Simulation summary

When ordered Hf0.875Zr0.125C (C2/m, no. 12) is calculated with PET-OMat-S (machine-learned potential), the formation energy is -0.99 eV per atom.
We ran SevenNet-0 (machine-learned potential) on Cl2I4K2Re (I4/mmm, no. 139) and found that its highest zone-centre vibration of the computed cell is 273.7 cm⁻¹.
When a sheet of MoSeTe (P21/m) (5 layers) is calculated with r2SCAN+D3(BJ), the work function is 4.79 eV.
When the NiSi2(111) surface (Fm-3m, no. 225) (12.6 Å thin film) is calculated with LDA (remark: doubtful: it includes the strain energy of another functional's geometry), the surface energy is 1.28 J/m².